Simulation summary

Within r²SCAN, the iron nickel phosphide FeNiP in P4/nmm is found to have a wavelength (dip in reflectance) of 450 nm and a reflectance (dip in reflectance) of 49 %.

K3Mn2Br5Cl2 in I4/mmm was studied in HSE, where its theoretical least direct gap equals 4.84 eV.

PmCuOS in P4/nmm was studied in r²SCAN, where its electrons per atom (filled shells, Pm 5d) equals 1.4, its band centre from the valence band top (filled shells, Pm 5d) equals -4.05 eV, its electrons per atom (filled shells, Cu 3d) equals 9.8, its band centre from the valence band top (filled shells, Cu 3d) equals -2.08 eV, its electrons per atom (filled shells, O 2p) equals 4.8 and its band centre from the valence band top (filled shells, O 2p) equals -3.53 eV.

Within r2SCAN+rVV10, the rubidium cadmium indium iodide RbCdInI4 in P2_1/m is found to have a formation energy of -0.92 eV/atom.

Within r²SCAN, Cu5Si in P-62m (remark: metallic, and in good metals electrons carry most of the heat) is found to have an electronic thermal conductivity by Wiedemann Franz at 300 K of 110 W/(m K), a bulk over shear modulus of 3.51, a longitudinal sound speed of 5.26 km/s, a transverse sound speed of 2.39 km/s, a mean sound speed of 2.70 km/s, a Debye temperature of 355 K and a minimum lattice thermal conductivity of 1.1 W/(m K).

the Fe-Zn compound FeZn2 in Cmcm was studied in r²SCAN, where its electrons per atom (filled shells, Fe 3d) equals 6.9, its band centre from the Fermi level (filled shells, Fe 3d) equals -2.59 eV, its electrons per atom (filled shells, Zn 3d) equals 10 and its band centre from the Fermi level (filled shells, Zn 3d) equals -7.80 eV.

Within r2SCAN+U, the sodium lithium vanadium chloride Na2LiVCl6 in R3 is found to have an energy above hull of 21 meV/atom and a density of 2.38 g/cm³.

Within r2SCAN+U shifted to the HSE06 gap, the thallium barium iron oxide TlBa2FeO5 in Cmc2_1 is found to have a refractive index at long wavelengths of 2.10, an electronic permittivity of 4.42, a refractive index at 589 nm of 2.20, a birefringence at long wavelengths of 0.093, a birefringence at 589 nm of 0.101 and an onset of direct absorption at 1 per μm of 2.94 eV.

Within r2SCAN+U+rVV10, the manganese chromium oxide Mn3CrO8 in R-3m is found to have a formation energy of -1.79 eV/atom.

LiCaNb2O6F in I-4m2 was studied in r²SCAN, where its volume equals 13.2 Å³/atom.

Within r2SCAN+rVV10, Cs2Tl3Br5 in C2/m is found to have an electron density of states mass of 1.7 m_e, an effective density of conduction states at 300 K of 5.5e+19 per cm³, a distance to the next conduction band of 0.34 eV, a hole mass of 2.3 m_e, a hole density of states mass of 3.7 m_e and an effective density of valence states at 300 K of 1.8e+20 per cm³.

Within r2SCAN + SOC, NO2F in P2_1/c is found to have a valence spin splitting of 0.00 meV, a valence spin splitting coefficient α of 0.00 eV Å, a conduction spin splitting of 0.00 meV and a conduction spin splitting coefficient α of 0.00 eV Å.

C15H20O3 in Cc was studied in r2SCAN+rVV10, where its volume equals 8.0 Å³/atom.

Within r²SCAN, Ca8Au2Bi in C2/m (remark: elastically unstable) is found to have an elastic constant (C46) of 0.9 GPa.

the strontium rhodium palladium silicide SrRhPdSi2 in I-4m2 was studied in r²SCAN, where its nearest neighbours (Pd–Si) equals 2.44 Å, its nearest neighbours (Rh–Si) equals 2.44 Å and its nearest neighbours (Sr–Si) equals 3.25 Å.

Within r²SCAN, the U-Os-Ga compound UOsGa5 in P4/mmm is found to have a density of 10.1 g/cm³.